First-principles data

## reaction AlH(CH3)2Cl* + NiCl* → Al(CH3)2Cl* + NiHCl* on the Al-terminated Ni2Al3(10-11) surface
RPBE//rev-vdW-DF2 results
remark: this method puts whole depositions too far uphill
ΔE_rxn (species adsorbed separately): 0.13 eV

## otherwise H-covered Si(001)-2×1, reaction F* + H* → HF(g) (recombinative desorption) at facing atoms of two dimer rows (Si-F and Si-H), 2.36 nm² cell
RPBE//r2SCAN+rVV10 results
remark: not checked against measurements
reaction energy ΔE with the products at infinite separation: 3.00 eV
reaction energy excluding product desorption: 3.00 eV
volatile by-product desorption energy: 0.00 eV

## CF2O(a) → CF2(a) + O(a) on the Pt(111) facet
rev-vdW-DF2 results
remark: not checked against measurements
ΔE_rxn (species adsorbed separately): 0.41 eV

## surface reaction CH3OH_ads → CH3O_ads + H_ads on Ir(211) with 1.8 × 10¹⁴ cm⁻² of preadsorbed CH2CHCH2, 1.09 nm² cell
optB88-vdW//rev-vdW-DF2 results
remark: not checked against measurements
ΔE_rxn (species adsorbed separately): -0.77 eV

## splitting of Al(CH3)* into Al* and CH3* on the Al-terminated (100) facet of NiAl
RPBE//rev-vdW-DF2 results
remark: this method puts whole depositions too far uphill
ΔE_rxn (species adsorbed separately): 0.01 eV

## splitting of surface-bound SiBrCH3 into surface-bound CH3 and SiBr on the Si-terminated (210) face of HfSi (b shortest, a longest)
r2SCAN+rVV10//rev-vdW-DF2 results
remark: not checked against measurements
ΔE_rxn (species adsorbed separately): 0.86 eV

## the reaction C6H6* → cyclo[CCHCHCHCHCH]* + H* on Si/Ti-terminated Ti5Si3(0001)
optB88-vdW//rev-vdW-DF2 results
remark: not checked against measurements; the program warned about an electronic state
ΔE_rxn (species adsorbed separately): -0.74 eV

## SiN:H (Si-rich, amorphous, H content 13 at.%, model Si52N56H16), reaction Si-N + HBr → Si-Br + H-N of one molecule with one Si-N bond, at one 1.75 Å bond picked as typical, with the attacked Si bonded to 1 H and 3 N, and the leaving N to 3 Si at angles of 108° and 133° to the bond
PBE0-D3(BJ) on r2SCAN+rVV10 geometries results
remark: the same calculation in r2SCAN+rVV10 missed its lab check on reaction energies; the glass is a bond-switching model
reaction energy relative to the gas-phase molecule and the pristine glass (negative = exothermic): 0.07 eV

## the reaction SiH2Cl2* → SiHCl2* + H* on Si-terminated C54-TiSi2(111) precovered with 1.7 C6H6 per nm², 1.82 nm² cell
RPBE//rev-vdW-DF2 results
remark: not checked against measurements; it may split as it lands
ΔE_rxn (species adsorbed separately): -0.56 eV

## the reaction SiH4* → SiH3* + H* on Si-terminated tetragonal WSi2(112) precovered with 14.5 O per nm², 1.24 nm² cell
RPBE//rev-vdW-DF2 results
remark: not checked against measurements; the surface itself rearranges; the layer rearranges into a lower form than its reference; the layer has a lower arrangement that the search missed; may include a further rebuilding of the surface
ΔE_rxn (species adsorbed separately): 0.13 eV

## fluorinated α-Al2O3(0001), with 15.3 F per nm², ligand transfer F* + CH3COCl → Cl* + CH3COF, which hands Cl to a top Al atom (originally bonded to 3 O and 3 F), 1.37 nm² cell
rev-vdW-DF2//r2SCAN+rVV10 results
remark: not checked against measurements; a surface atom is also pulled from its site
energy of the adsorbed products relative to the separated reactants, before desorption: 1.97 eV

## a-LaAlO3, reaction La-O + CH3OH → La-OCH3 + H-O of one molecule with one La-O bond, lowest found in a search over such bonds
PBE0-D3(BJ) on r2SCAN+rVV10 geometries results
remark: the same calculation in r2SCAN+rVV10 missed its lab check on reaction energies; a learned potential made the glass; the search is unsure in glasses with a metal; the attacked bond doesn't fully break
reaction energy relative to the gas-phase molecule and the pristine glass (negative = exothermic): -1.38 eV